Simulation summary

With MS-B86bl, we obtain for a neutral P vacancy (site 5 of 7) in Ga6Al2P7Sb in P1 (32-atom cell, from the pure elements) (remark: doubtful: it includes the strain energy of another functional's geometry) an E_f of 3.29 eV.
With HSE, we obtain for a neutral Hg-on-S antisite in CdHgSTe in I212121 (32-atom cell) a computed widest gap in the density of states around EF of 0.432 eV and a computed highest occupied to lowest unoccupied eigenvalue gap of 0.055 eV.